compound & space group & system & theory & result \\
\hline
Hf$_3$SnSe$_6$Te$_2$ & Cm & - & r2SCAN+D3(BJ) & lattice parameter along the a axis 14.45 Å; cell parameter along the b axis 3.814 Å; lattice parameter c 13.38 Å; volumetric mass density 6.994 g/cm^3; nearest-neighbor distance averaged over all atoms 2.703 Å; angle β between the conventional lattice vectors a and c 117.0 deg \\
thoreaulite (Ta$_2$SnO$_6$) & - & - & HSE & lattice parameter along the a axis 17.27 Å; cell parameter along the b axis 4.866 Å; lattice parameter c 5.566 Å; volumetric mass density 8.188 g/cm^3; nearest-neighbor distance averaged over all atoms 1.929 Å; angle β between the conventional lattice vectors a and c 91.59 deg \\
cubic HgTe & F$\bar{4}$3m & I atom occupying a Te lattice site, on 1 of 16 sublattice sites & r²SCAN & lattice parameter along the a axis 6.620 Å; average distance from the dopant site to its 4 nearest neighbors 3.197 Å; relative change in volume per atom 2.160 % \\
lanthanum yttrium titanium oxide (LaYTiO$_5$) & P1 & - & HSE & lattice parameter along the a axis 5.359 Å; cell parameter along the b axis 6.174 Å; lattice parameter c 7.536 Å \\